Computed values

compound & symmetry & system & functional & remark & result \\
\hline
Ti$_{8}$CN$_{7}$ & Cmmm & (001) biaxial strain, ε = +3% & DFT-PBE & - & electronic density of states near the Fermi level (within about 0.4 eV) 0.433 states/eV per atom; energy difference ΔE with respect to the unstrained lattice 30.74 meV atom⁻¹; ⟨σ$_{∥}$⟩ (tension positive) 15.87 GPa \\
Au$_{3}$Ag$_{4}$In$_{5}$ & Cm & - & PBEsol+D3(BJ) & - & electronic density of states near the Fermi level (within about 0.4 eV) 0.291 states/eV per atom \\
Hf$_{4}$PdGe$_{8}$ & Pmm2 & pressure: 5 GPa & DFT-PBEsol & - & electronic density of states near the Fermi level (within about 0.4 eV) 0.297 states/eV per atom \\
TiMoN$_{2}$ & P3m1 & - & WC & - & electronic density of states near the Fermi level (within about 0.4 eV) 0.404 states/eV per atom \\
Nb$_{3}$CS$_{2}$ & P-3m1 & pressure: 12 GPa & LAK & - & electronic density of states near the Fermi level (within about 0.4 eV) 0.582 states/eV per atom \\
Sn$_{2}$GeSi$_{4}$ & R3m & (0001) biaxial strain, ε = -0.5% & DFT-PBE & - & electronic density of states near the Fermi level (within about 0.4 eV) 0.153 states/eV per atom; energy difference ΔE with respect to the unstrained lattice 0.607 meV atom⁻¹; ⟨σ$_{∥}$⟩ (tension positive) -0.627 GPa \\
ZrV$_{4}$C$_{3}$ & P6$_{3}$/mmc & pressure: 5 GPa & DFT-PBEsol & - & electronic density of states near the Fermi level (within about 0.4 eV) 0.673 states/eV per atom \\
FeCo$_{6}$ & Cmcm & - & DFT (LDA) & - & electronic density of states near the Fermi level (within about 0.4 eV) 1.307 states/eV per atom; spin polarisation near the Fermi level -39.51 %; largest atomic spin magnetic moment 2.314 Bohr magnetons \\
CrTaTe4 & P2/m & spins alternating (001) planes & rev-vdW-DF2 & - & electronic density of states near the Fermi level (within about 0.4 eV) 0.468 states/eV per atom; largest atomic spin magnetic moment 2.634 Bohr magnetons; energy relative to the FM-initialized state -4.75 meV per Cr atom \\
Fe$_{6}$CoPd$_{5}$ & P4/mmm & - & DFT-PBEsol & doubtful & electronic density of states near the Fermi level (within about 0.4 eV) 0.773 states/eV per atom \\
Cs$_{4}$PF & Pmn2$_{1}$ & - & TPSS & - & electronic density of states near the Fermi level (within about 0.4 eV) 0.233 states/eV per atom \\
RuCoIr$_{2}$Si$_{8}$ & P2/m & - & DFT-PBE & - & electronic density of states near the Fermi level (within about 0.4 eV) 0.405 states/eV per atom \\